Computed values

compound; system; experimental value; functional; computed VBM–CBM gap [eV]
hexagonal BN; at 1.5 GPa; BN (hexagonal, P63/mmc) at ambient pressure: band gap = 6.4 eV (approximate); PBE0; 5.35